LAK with a full core hole on r2SCAN geometries gives an O atom (neighbours Ga at 1.96 Å (which has 4 O), Zn at 2.04 Å (4 O), Zn at 2.05 Å (4 O), In at 2.12 Å (5 O); 2.32 Å from the defect) at an O vacancy (charge +2; the missing O was bonded to 2 In and 1 Zn; nearest metals Zn at 2.0 Å, In at 2.5 Å, In at 2.6 Å, Zn at 2.8 Å and Zn at 3.0 Å) in non-crystalline InGaZnO4 formed by cooling at 270 kelvin per picosecond (broadening width 1 eV, energies corrected to reproduce the experimental peak in ZnO) (remark: not checked against measurements; a learned potential made the glass; includes a lasting rearrangement of the glass) an absolute height of the 1st of 2 peaks in the oxygen K-edge absorption spectrum of 1.07 Mb and a σ_abs at O K-edge peak 2 of 2 of 1.11 Mb.
LAK with a full core hole on r2SCAN geometries predicts that the mean spectrum of 8 random O atoms in non-crystalline In–Ga–Zn oxide with [In]:[Ga]:[Zn] = 2:1:1 (defect-free quenched configuration #3, spectral broadening 1 eV, measured ZnO peak used as the energy calibration standard) (remark: not checked against measurements; a learned potential made the glass) has an absolute height of the 1st of 2 peaks in the oxygen K-edge absorption spectrum of 0.88 Mb and a σ_abs at O K-edge peak 2 of 2 of 0.71 Mb.
r2SCAN with a full core hole predicts that an O atom (neighbours Ga at 1.87 Å (which has 4 O), Ga at 1.89 Å (5 O), In at 2.02 Å (5 O)) in a-In-Ga-O (cation ratio In:Ga = 1:1) (defect-free quenched configuration #3, spectral broadening 1 eV, measured ZnO peak used as the energy calibration standard) (remark: not checked against measurements; a learned potential made the glass) has an absolute height of the 1st of 3 peaks in the oxygen K-edge absorption spectrum of 0.93 Mb, a σ_abs at O K-edge peak 2 of 3 of 0.96 Mb and an O K-edge XANES peak cross-section (peak 3 of 3) of 0.77 Mb.
r2SCAN with a full core hole gives an O atom (neighbours Ga at 1.85 Å (which has 4 O), In at 2.16 Å (6 O), In at 2.16 Å (5 O); 2.09 Å from the defect) at an O vacancy (charge +2; the missing O was bonded to 2 In and 1 Ga; nearest metals In at 2.1 Å, In at 2.2 Å, Ga at 2.2 Å, In at 3.2 Å and In at 3.9 Å) in non-crystalline In–Ga–Zn oxide with [In]:[Ga]:[Zn] = 4:1:1 (broadening width 1 eV, energies corrected to reproduce the experimental peak in ZnO) (remark: not checked against measurements; a learned potential made the glass) an absolute height of the 1st of 4 peaks in the oxygen K-edge absorption spectrum of 1.41 Mb, a σ_abs at O K-edge peak 2 of 4 of 0.65 Mb, an O K-edge XANES peak cross-section (peak 3 of 4) of 0.65 Mb and a peak absorption cross section σ_peak at the oxygen K edge (4th peak out of 4) of 0.36 Mb.
LAK with a full core hole on r2SCAN geometries predicts that an O atom (neighbours Ga at 1.83 Å (which has 5 O), Zn at 1.95 Å (4 O), In at 2.06 Å (6 O)) in amorphous In-Ga-Zn oxide (In:Ga:Zn = 1:1:4) (defect-free, quenched sample 3, 1 eV broadening, energy scale calibrated to ZnO's measured peak) (remark: not checked against measurements; a learned potential made the glass) has an absolute height of the 1st of 3 peaks in the oxygen K-edge absorption spectrum of 1.14 Mb, a σ_abs at O K-edge peak 2 of 3 of 0.73 Mb and an O K-edge XANES peak cross-section (peak 3 of 3) of 0.45 Mb.
r2SCAN with a full core hole predicts that an O atom (neighbours Ga at 1.84 Å (which has 4 O), Zn at 2.11 Å (4 O), Zn at 2.17 Å (4 O), In at 2.19 Å (5 O)) in non-crystalline In–Ga–Zn oxide with [In]:[Ga]:[Zn] = 1:3:6 (defect-free quenched configuration #1, spectral broadening 1 eV, measured ZnO peak used as the energy calibration standard) (remark: not checked against measurements; a learned potential made the glass) has an absolute height of the 1st of 2 peaks in the oxygen K-edge absorption spectrum of 1.04 Mb and a σ_abs at O K-edge peak 2 of 2 of 0.93 Mb.
r2SCAN with half a core hole predicts that an O atom (neighbours Ga at 1.86 Å (which has 4 O), Ga at 1.89 Å (5 O), Ga at 2.09 Å (5 O)) in amorphous Ga2O3 (defect-free quenched configuration #3, spectral broadening 1 eV, measured ZnO peak used as the energy calibration standard) (remark: not checked against measurements; a learned potential made the glass) has an absolute height of the 1st of 2 peaks in the oxygen K-edge absorption spectrum of 1.24 Mb and a σ_abs at O K-edge peak 2 of 2 of 1.12 Mb.
r2SCAN with a full core hole predicts that an O atom (neighbours Ga at 1.79 Å (which has 4 O), Zn at 1.93 Å (5 O), Zn at 1.94 Å (4 O)) in amorphous In-Ga-Zn oxide (In:Ga:Zn = 1:3:2) (defect-free, quenched sample 2, 1 eV broadening, energy scale calibrated to ZnO's measured peak) (remark: not checked against measurements; a learned potential made the glass) has an absolute height of the 1st of 4 peaks in the oxygen K-edge absorption spectrum of 0.95 Mb, a σ_abs at O K-edge peak 2 of 4 of 0.98 Mb, an O K-edge XANES peak cross-section (peak 3 of 4) of 0.96 Mb and a peak absorption cross section σ_peak at the oxygen K edge (4th peak out of 4) of 0.53 Mb.